formula & case & method & remark & log10 of the reactive uptake coefficient at 300 °C, excluding site blocking by the layer \\
\hline
reaction RuCp2* → Ru(cyclo[CCHCHCHCH])(Cp)* + H* on Ru(0001) precovered with 7.5 NH per nm² & supercell area of 1.59 nm² & harmonic transition-state theory on optB88-vdW//rev-vdW-DF2 & the same calculation in rev-vdW-DF2 missed its lab check on clean surfaces' barriers; any barrier to entering the layer is left out; may be too fast, as any rise to the separated fragments isn't counted & -0.3 \\